- monoclinic Cd2Zn3HgS3Se3 [Cm]: GGA-PBEsol me* 0.08 m0
- tetragonal Ta2Cr [I4/mmm], substitutional Sb impurity at the Cr site (Sb_Cr), substitution level 1/9: r2SCAN meta-GGA substitutional energy 0.31 eV